{"formula": "hydroxylated α-cristobalite SiO2(101) (single silanols, 4.9 OH/nm²)", "case": "reaction O-SiHMe(OEt)* + H2O → O-SiHMe(OH)* + EtOH (co-reactant's ligand exchange; following O-H* + SiHMe(OEt)2 → O-SiHMe(OEt)* + EtOH; the grafted Si is bonded to one O of the surface), simulation box cross-sectional area: 1.63 nm2", "xc": "HSE06-D3(BJ)//r²SCAN+rVV10", "slab ε_LUMO referenced to the vacuum level (after the step, any evolved gas removed) [eV]": -1.30}
{"formula": "β-Si3N4(0001) with 6.0 NH2/nm² and 6.0 NH/nm²", "case": "band of the wag of NH2 bonded to Si (mixed with the bend of NH bonded to two Si; one mode per cell) at the reacting site after the step Ru(dmbd)(CO)3 → Ru(dmbd)(CO)2* + CO (dmbd = 2,3-dimethylbutadiene), computational cell 1.5 nm² in area", "xc": "r²SCAN+rVV10", "remark": "not checked against measurements; the product may have lower forms; less sure, as it couples to atoms that were held", "per-cell infrared absorption intensity for light polarized normal to the surface [km/mol]": 6.1}
{"formula": "aluminium nitride", "case": "Fe replacing Al, charge -1, spin 2, about Cs symmetry, nucleus: N with 3 Al at 1.84 to 1.85 Å and 1 Fe at 2.04 Å, 2.04 Å from the atom with the most spin, mean of 2 alike", "xc": "r²SCAN on HSE06 geometries", "remark": "in a test radical the isotropic part was over 25% off the all-electron value", "isotropic part of the nitrogen-14 hyperfine tensor [MHz]": 2.76, "nitrogen-14 anisotropic hyperfine parameter (A∥ − a)/2 [MHz]": 0.55}
{"formula": "breaking of the Hf-O bond in a cluster model of HfO2, HfF3-OHf(OH)3, on reaction with H3PO4 in the aqueous phase", "case": "alternative path (not the lowest found) with the incoming ligand adding to the metal first, 3 extra explicit waters, 1 M etchant", "xc": "ωB97M-V/C-PCM//B3LYP-D4", "remark": "this method missed its lab check; the metal has fewer neighbors than in many solids, so may react far more easily than its film; the metal may hold too few waters; ωB97M-V's barriers on metals are below measured ones; forms with a further bridge, which can be much lower, were left out", "overall free-energy barrier ΔG‡ (25 °C, largest climb from the reactants or any earlier minimum) [kJ/mol]": 66.7}
{"formula": "the gas-phase dissociative ionization e⁻ + AlMe2(OCH2CF3) → AlMe2 + OCH2CF3⁺ (rearranged) + 2 e⁻", "xc": "CCSD(T)//ωB97X-D3(BJ)", "remark": "not checked against measurements", "thermochemical threshold E_th(0 K) [eV]": 13.08}
{"formula": "SiCl2CH3 adsorbed on the (131) surface of C54-phase TiSi2 with mixed Si/Ti termination (lattice parameters a < b < c)", "xc": "rev-vdW-DF2", "remark": "some starts fell apart, so it may be short-lived", "nearest surface Ti distance from adsorbate Si [Å]": 2.56, "nearest-neighbor distance from adsorbate Si to surface Si [Å]": 2.84, "nearest surface Ti distance from adsorbate Cl [Å]": 2.40, "carbon–hydrogen bond length in the adsorbate [Å]": 1.10, "carbon–silicon bond length in the adsorbate [Å]": 1.88, "largest Si-Cl bond length inside the adsorbate [Å]": 2.40}
{"formula": "elemental silicon", "case": "Sb–Te complex (Sb_Si–Te_Si), net magnetization 1 μB (q = +2), 0 μB (q = +1)", "xc": "r²SCAN", "remark": "it has rearranged away from the named sites; the pair isn't bound at some charges; such energies were too low in their lab check", "vertical emission energy for radiative electron capture at charge state +2 [eV]": 0.49, "vertical photoionisation energy for hole release from charge state +2 [eV]": 0.28}
{"formula": "single Ir adatom at a B step (with a triangular microfacet) of fcc Co(111)", "xc": "RPBE", "remark": "the adatom is metastable, as it's lower once it enters or rearranges the surface", "d(Co)_min at the bottom of the step [Å]": 2.48, "net Bader charge at the bottom of the step [e]": -0.55, "absolute Hirshfeld spin moment at the foot of the step [Bohr magnetons]": 1.25}
{"formula": "wurtzite GaN", "sg": "P63mc", "case": "Re on Ga's site, charge +1, spin 1/2, about Cs symmetry, nucleus: N with 1 Re at 1.93 Å and 3 Ga at 1.98 to 2.00 Å, 1.93 Å from the atom with the most spin, mean of 2 alike", "xc": "HSE", "isotropic part of the nitrogen-14 hyperfine tensor [MHz]": -2.14, "nitrogen-14 anisotropic hyperfine parameter (A∥ − a)/2 [MHz]": 2.59, "site spin magnetisation (Voronoi-cell integration) [electrons]": 0.049, "p-orbital spin population in the atom's PAW sphere [electrons]": 0.015}
{"formula": "a-In-Zn-O (cation ratio In:Zn = 1:2)", "case": "Zn atom (bonded to 4 O at 1.98 to 2.02 Å), sample 3, generated by quenching, no defect introduced", "xc": "LAK on r²SCAN geometries", "remark": "such values missed their lab check; a learned potential made the glass", "zinc-67 quadrupolar coupling C_Q [MHz]": 43.4}
{"formula": "exchange reaction TiHCl3(g) + BH3(g) → TiH2Cl2(g) + BH2Cl(g)", "xc": "PBE0-D3(BJ)//ωB97X-D3(BJ)", "remark": "not checked against measurements", "Δ_rH(298 K) [kJ/mol]": 95.9}
{"formula": "Br transfer from adsorbed SiHBr2 to the Mo/Si-terminated tetragonal MoSi2(110) surface to give SiHBr* and Br*", "xc": "optB88-vdW//rev-vdW-DF2", "remark": "not checked against measurements", "surface reaction energy ΔE, each adsorbate in its own cell [eV]": -0.04}
{"formula": "a-In–Ga–Zn–O with cation ratio In:Ga:Zn = 3:1:1", "case": "O atom (neighbours Zn at 1.90 Å (which has 4 O), Zn at 1.91 Å (5 O), In at 2.01 Å (4 O); 1.8 Å from the defect) at an O vacancy with one H 4.0 Å away (charge -1; as H on metal; the missing O was bonded to 2 In and 2 Zn; the metals nearest to the vacant site are Ga at 1.6 Å, In at 1.6 Å, Zn at 2.1 Å, Ga at 3.2 Å and Zn at 3.4 Å)", "xc": "r²SCAN ΔSCF", "remark": "not checked against measurements; a learned potential made the glass; it may ionize in a larger cell; metals trap two of the electrons, and in HSE06 such forms are almost never as stable as charge +1; without the cell's charged background, about 0.2 eV higher per unit of positive charge", "core-electron binding energy shift ΔCEBE of O 1s from the O mean in the defect-free film [eV]": -1.32}
{"formula": "reaction Si2Cl6* → 2 SiCl3* on Si-terminated PtSi(011) (axes b < a < c) precovered with 5.7 Cl per nm²", "case": "slab area 1.58 × 10⁻¹⁴ cm² per cell", "xc": "harmonic transition-state theory on r²SCAN+rVV10//rev-vdW-DF2", "remark": "the same calculation in rev-vdW-DF2 missed its lab check on clean surfaces' barriers; the surface itself rearranges; the layer rearranges into a higher form than its reference, and a lower one may exist; a lower path, on which other bonds change too, may exist; may be too fast, as any rise to the separated fragments isn't counted", "log10(k_f/s⁻¹) at 200 °C": -30.7, "log10(k_f/s⁻¹) at 300 °C": -23.3, "log10(k_f/s⁻¹) at 400 °C": -18.1}
{"formula": "reaction Co(acac)3* → Co(acac)2* + acac* on Co/Si-terminated CoSi(100) precovered with 5.1 Cl per nm²", "case": "1.56 nm² cell, acac: acetylacetonate", "xc": "optB88-vdW//rev-vdW-DF2", "remark": "the same calculation in rev-vdW-DF2 missed its lab check on clean surfaces' barriers; only an estimate, as no saddle converged", "activation barrier relative to the adsorbed reactant [eV]": 1.22, "apparent activation barrier, referenced to the gas-phase reactant [eV]": 0.27}
{"formula": "gas-phase formation of WO(CH3S)F3 and HF from WOF4 and CH3SH by protonolysis", "xc": "transition-state theory with Eckart tunneling on ωB97M-V//ωB97X-D3(BJ)", "remark": "this method missed its lab check on rates", "base-10 logarithm of the high-pressure-limit probability of reaction per collision at 100 °C": -11.0, "base-10 logarithm of the high-pressure-limit probability of reaction per collision at 200 °C": -9.7, "base-10 logarithm of the high-pressure-limit probability of reaction per collision at 300 °C": -8.8, "base-10 logarithm of the high-pressure-limit probability of reaction per collision at 400 °C": -8.2}